## Cu diffusion along the Σ7 (21-30)[0001] symmetric tilt grain boundary in hcp Ru
GGA-PBEsol results
remark: the same calculation in r2SCAN missed its lab check
energy of substitutional Cu relative to the lowest-energy Cu configuration there: 0.00 eV
substitutional copper–ruthenium vacancy pair energy relative to the most stable copper state there: 0.85 eV
relative stability of the Cu interstitial/interstitialcy (energy above the lowest-energy Cu state there): 0.95 eV

## Cu diffusion along the Σ19 (331)[1-10] symmetric tilt grain boundary in fcc Al
GGA-PBEsol results
remark: the same calculation in r2SCAN missed its lab check
energy of substitutional Cu relative to the lowest-energy Cu configuration there: 0.14 eV
substitutional copper–aluminum vacancy pair energy relative to the most stable copper state there: 0.46 eV
relative stability of the Cu interstitial/interstitialcy (energy above the lowest-energy Cu state there): 0.00 eV

## diffusion of Cu through the fcc Ir lattice
GGA-PBEsol results
remark: the same calculation in r2SCAN missed its lab check
energy of substitutional Cu relative to the lowest-energy Cu configuration there: 0.00 eV
substitutional copper–iridium vacancy pair energy relative to the most stable copper state there: 1.90 eV

## Cu diffusion along the Rh(111)/β-Si$_{3}$N$_{4}$(0001) coincidence interface, matched at 25:3 surface cells, rotated by 30°, Si3N4 strained by 2% and 2%
RPBE results
remark: the same calculation in r2SCAN missed its lab check; an idealized interface
energy of substitutional Cu relative to the lowest-energy Cu configuration there: 0.00 eV
substitutional copper–rhodium vacancy pair energy relative to the most stable copper state there: 0.78 eV
relative stability of the Cu interstitial/interstitialcy (energy above the lowest-energy Cu state there): 0.96 eV